We ran PBEsol on the band of the torsion of OH bonded to Ga (mixed with the bend of OH bonded to two Zn; 2 modes per cell) on a-InGaZnO4 (6.9 OH/nm²) (lateral cell size 1.2 nm²) (remark: not checked against measurements; one small patch, and a learned potential made the glass; rough, from few k-points) and found that its absolute IR intensity A per cell (E ∥ surface, both directions summed) is 160 km/mol.